First-principles data

DFT-PBE predicts that V7Pd (space group Pm-3) has a ΔHf of -0.08 eV/atom.